otherwise H-saturated Si(001)(2×1), reaction AsH2* + H* → AsH* + H2(g) (elimination from an adsorbed fragment; the group's H leaves with the other site's H) at neighbouring atoms of two dimers in one row (Ge-AsH2 and Ge-H), in-plane supercell area 2.36 nm² / r2SCAN+rVV10 / zero-point vibrational contribution to the energy of reaction to the separated products -0.13 eV
Si(100)-(2×1), with one F on each dimer atom, etch step (*Ge)2(*GeF)SiF + F(g) → (*Ge)2SiF2 + *GeF• (F• breaking the Si-Ge dimer bond, from the Si side; Ge in place of three of the site's Si neighbours), 1.18 nm² cell / r2SCAN+rVV10 / zero-point correction to ΔEr, infinitely separated reactants to product 0.06 eV